{"formula": "CoRuSb4", "sg": "#10", "xc": "r2SCAN meta-GGA", "number of electrons in occupied 5p states per Sb atom": 3.2, "Sb 5p-band center vs. VBM (occupied states) [eV]": -3.34}
{"formula": "TaCrMn4", "sg": "#216", "xc": "r2SCAN meta-GGA", "number of electrons in occupied 5d states per Ta atom": 4.2, "DOS-weighted average of E − E_F over occupied Ta 5d states [eV]": -2.34, "number of electrons in occupied 3d states per Cr atom": 4.9, "DOS-weighted average of E − E_F over occupied Cr 3d states [eV]": -2.24, "number of electrons in occupied 3d states per Mn atom": 5.8, "DOS-weighted average of E − E_F over occupied Mn 3d states [eV]": -2.55}